Computed values

B2 AuZn (space group Pm-3m) by PBE => DOS near E_F (about ±0.2 eV) 0.241 states/eV per atom, avg. Fermi velocity v_F 15.22 10⁵ m/s
δ1-MoN, +1% uniaxial deformation along [1-100] by LDA => DOS near E_F (about ±0.2 eV) 0.526 states/eV per atom, avg. Fermi velocity v_F 6.411 10⁵ m/s, E_strain 1.768 meV atom⁻¹, uniaxial stress (+ tensile, − compressive) 5.567 GPa